DFT results

1. DyWO4 (Cmmm, #65): PET-OMat-S (machine-learned potential) (remark: without LO-TO splitting) ω_max(Γ) 781 cm-1
2. WPtAgAl (F-43m, #216): DFT-PBEsol volume per atom 15.2 Å3/atom
3. GdCuO2 (P63/mmc, #194), -3% biaxial strain in the (0001) plane, other dimensions held: LDA+U total magnetic moment per atom 1.75 Bohr magnetons per atom
4. Li3SbSe4 (I-42m, #121): DFT-PBEsol minimum optical phonon frequency ω_min at the Γ point (imaginary modes negative) 46.03 cm-1, average electronic part of the relative permittivity 6.006, long-wavelength refractive index n∞ averaged over polarisation directions 2.451
5. NiSnO3 (R-3): r2SCAN+rVV10 volume per atom 11.0 Å3/atom
6. Pd5Ag3 (Cmmm, #65), +1.6% uniaxial strain along [010]: DFT-PBEsol volume per atom 15.3 Å3/atom
7. Hf3SnS8 (P2): PBEsol+D3(BJ)-ATM (remark: doubtful: the gap is so narrow that the bands may be crossed or inverted) theoretical direct band gap 0.410 eV
8. VIr (Pm-3m): RPA@PBEsol (remark: doubtful: it includes the strain energy of another functional's geometry) formation enthalpy -0.28 eV/atom
9. AgAlTe2O8 (C2/m): MACE-MPA-0 (machine-learned potential) volume per atom 15.7 Å3/atom
10. SrSnF6 (P312), +1.8% shear strain between [11-20] and [1-100]: DFT (r2SCAN) minimum optical phonon frequency ω_min at the Γ point (imaginary modes negative) 53.27 cm-1, average electronic part of the relative permittivity 1.974, long-wavelength refractive index n∞ averaged over polarisation directions 1.405
11. Pb4HgS5 (R-3m, #166): PET-MAD-S 1.6 (machine-learned potential) (remark: without LO-TO splitting) ω_max(Γ) 246 cm-1
12. L12 trinickel aluminide: PBEsol+DMFT largest persistent d-electron local moment in the paramagnet 0.149 μB, largest instantaneous d-shell magnetic moment 0.999 μB, QP mass enhancement 1.659